DFT results

## B19 MoIr (Pmma), -1% uniaxial strain along [001]
r2SCAN results
d_max from Ir to its first coordination shell: 2.780 Å
average transverse strain: 0.237 %

## orthorhombic Ir₅Ta₃ (No. 38), under 6 GPa
r2SCAN results
d_max from Ir to its first coordination shell: 2.861 Å
relative volume change: -1.878 %